The B–vacancy pair in c-Si (charge -1, spin 1, about C3v symmetry, nucleus: B with 3 Si at 2.04 Å, part of the defect, 4.16 Å from the atom with the most spin) was studied in DFT-HSE06 (remark: in a test radical the isotropic part was over 25% off the all-electron value), where its smallest-magnitude ¹¹B A-tensor principal component equals -0.41 MHz, its intermediate-magnitude principal value of the ¹¹B hyperfine tensor equals -0.41 MHz, its largest-magnitude principal value of A(¹¹B) equals -1.33 MHz and its core spin-polarisation contribution to the ¹¹B Fermi contact term equals -0.03 MHz.
Within DFT-HSE06, interstitial N in BN in F-43m (charge 0, spin 1/2, about D2 symmetry, nucleus: B with 4 N at 1.56 to 1.59 Å, 2.84 Å from the atom with the most spin, mean of 4 alike) (remark: in a test radical the isotropic part was over 25% off the all-electron value) is found to have a smallest-magnitude ¹¹B A-tensor principal component of -0.03 MHz, an intermediate-magnitude principal value of the ¹¹B hyperfine tensor of -0.40 MHz, a largest-magnitude principal value of A(¹¹B) of 2.27 MHz and a core spin-polarisation contribution to the ¹¹B Fermi contact term of 0.09 MHz.